Formula & Symmetry & Method & Relative energy of the α-NaFeO$_{2}$-type phase [meV/atom] \\
\hline
chalcopyrite zinc germanium phosphide & I$\bar{4}$2d & r²SCAN & 416 \\